DFT results

tetragonal NiBSb2 (space group No. 115) by r²SCAN+rVV10 -> ΔEf -0.05 eV per atom
rhombohedral CaMgSe2 (space group No. 166) by r²SCAN+rVV10 -> ΔEf -1.89 eV per atom
hexagonal Sr2GeO3 (space group No. 173) by r²SCAN -> ΔEf -2.46 eV per atom
tetragonal Mn3TiN3 (space group No. 129) by r²SCAN -> ΔEf -0.97 eV per atom
monoclinic La3MoO6 (space group No. 12) by r²SCAN -> ΔEf -3.23 eV per atom
Zn3Bi (space group P-3) by r²SCAN+rVV10 -> ΔEf 0.08 eV per atom
monoclinic SrLa3SbSe4 (space group No. 15) by r²SCAN -> ΔEf -2.06 eV per atom
trigonal Sc2CF2 (space group No. 164) by r²SCAN+rVV10 -> ΔEf -2.74 eV per atom
triclinic Co3In3P4 (space group No. 1) by r²SCAN+rVV10 -> ΔEf -0.33 eV per atom
Ga3S4 (space group Pnnm) by r²SCAN+rVV10 -> ΔEf -0.79 eV per atom
FePd3Sb2 (space group P-6m2) by r²SCAN -> ΔEf -0.17 eV per atom
monoclinic MgTa2O5 (space group No. 12) by r²SCAN -> ΔEf -2.77 eV per atom